{"formula": "Rh2LaSi2", "sg": "I4/mmm, No. 139", "xc": "r2SCAN", "bulk modulus B [GPa]": 125}
{"formula": "dichromium boride", "sg": "Fddd, No. 70", "xc": "r2SCAN", "bulk modulus B [GPa]": 125}
{"formula": "V3Te4", "sg": "C2/m, No. 12", "xc": "r2SCAN", "remark": "In frozen waves, with the same functional and other k-points, the mode nearest to the one at 46i cm⁻¹ lies at 24i, so that frequency is doubtful", "bulk modulus B [GPa]": 56}
{"formula": "ZnTa2N4", "sg": "Fd-3m", "xc": "r2SCAN", "bulk modulus B [GPa]": 223}
{"formula": "Cu3Sr2O5", "sg": "Immm, No. 71", "xc": "r2SCAN", "bulk modulus B [GPa]": 126}
{"formula": "lacunar spinel Ta4GaSe8", "xc": "r2SCAN", "bulk modulus B [GPa]": 81}
{"formula": "In7Te", "sg": "Fm-3m, No. 225", "xc": "r2SCAN", "bulk modulus B [GPa]": 36}
{"formula": "MnPb2TeO6", "sg": "Fm-3m, No. 225", "xc": "r²SCAN+U", "bulk modulus B [GPa]": 140}